Calculated properties

Within r²SCAN+U, Li3UO4 in I4/mmm is found to have a magnetic moment per atom of 0.00 μB per atom.
AgCo(SO4)2 in C2/m was studied in r²SCAN+U, where its magnetic moment per atom equals 0.00 μB per atom.
Ca2LaRuO6 in Pc was studied in r2SCAN meta-GGA, where its magnetic moment per atom equals 0.00 μB per atom.
Ti5P3 in P6_3/mcm was studied in r2SCAN meta-GGA, where its magnetic moment per atom equals 0.13 μB per atom.